{"compound": "Ag2Ge2Sr", "space_group": "I4/mmm", "method": "DFT-r2SCAN", "temperature coefficient of resistance (TCR) at room temperature [% per K]": 0.35, "electrical resistivity at 77 K [uOhm cm]": 2.4, "electrical resistivity ρ at room temperature of a 8 nm wire oriented along the most favourable of the three axes [uOhm cm]": 22, "electronic mean free path λ at room temperature weighted by contribution to the current [nm]": 12, "Drude scattering time τ at room temperature [fs]": 13, "electronic heat conductivity λe at room temperature by the Wiedemann–Franz–Lorenz law [W/(m K)]": 56}
{"compound": "BaNb7O9", "space_group": "P4/mmm", "method": "DFT-r2SCAN", "temperature coefficient of resistance (TCR) at room temperature [% per K]": 0.41, "electrical resistivity at 77 K [uOhm cm]": 3.3, "electrical resistivity ρ at room temperature of a 8 nm wire oriented along the most favourable of the three axes [uOhm cm]": 48, "electronic mean free path λ at room temperature weighted by contribution to the current [nm]": 9.0, "Drude scattering time τ at room temperature [fs]": 16, "electronic heat conductivity λe at room temperature by the Wiedemann–Franz–Lorenz law [W/(m K)]": 20}